Simulation summary

LiNb3Rh4Bi4 (I-42m, no. 121); DFT (r2SCAN); field gradient Vzz (Li) 0.027 ×10²¹ V/m²; field gradient's asymmetry (Li) 0.00; quadrupole coupling size (Li) 0.026 MHz; highest NQR line (Li) 0.013 MHz; field gradient Vzz (Rh) -3.85 ×10²¹ V/m²; field gradient's asymmetry (Rh) 0.10
La3NiWO6S3 (P6_3/m, no. 176); DFT (r2SCAN); field gradient Vzz (La) 6.07 ×10²¹ V/m²; field gradient's asymmetry (La) 0.93; quadrupole coupling size (La) 30.2 MHz; highest NQR line (La) 5.88 MHz; field gradient Vzz (Ni) 0.91 ×10²¹ V/m²; field gradient's asymmetry (Ni) 0.00
AgAu4Zn3 (I4/mmm, no. 139); DFT (r2SCAN); field gradient Vzz (Ag) -2.46 ×10²¹ V/m²; field gradient's asymmetry (Ag) 0.00
YbRu2Al10 (Cmcm, no. 63); DFT (r2SCAN); field gradient Vzz (Ru) 2.89 ×10²¹ V/m²; field gradient's asymmetry (Ru) 0.47; quadrupole coupling size (Ru) 32.1 MHz; highest NQR line (Ru) 9.26 MHz
KBiCrCl6 (C2/c, no. 15); r²SCAN+U+rVV10; field gradient Vzz (K) -0.61 ×10²¹ V/m²; field gradient's asymmetry (K) 0.32; quadrupole coupling size (K) 0.890 MHz; highest NQR line (K) 0.453 MHz; field gradient Vzz (Bi) 11.5 ×10²¹ V/m²; field gradient's asymmetry (Bi) 0.08
Y2Zn2Al3 (Cmcm, no. 63); DFT (r2SCAN); field gradient Vzz (Zn) -3.16 ×10²¹ V/m²; field gradient's asymmetry (Zn) 0.46; quadrupole coupling size (Zn) 9.31 MHz; highest NQR line (Zn) 2.69 MHz
Ti2Ni2GaBi (I-42d, no. 122); DFT (r2SCAN); field gradient Vzz (Ti) 1.80 ×10²¹ V/m²; field gradient's asymmetry (Ti) 0.86; quadrupole coupling size (Ti) 10.8 MHz; highest NQR line (Ti) 2.13 MHz; field gradient Vzz (Ni) 4.25 ×10²¹ V/m²; field gradient's asymmetry (Ni) 0.96
Ca3As2F (C2/c); DFT (r2SCAN); field gradient Vzz (F) 2.08 ×10²¹ V/m²; field gradient's asymmetry (F) 0.78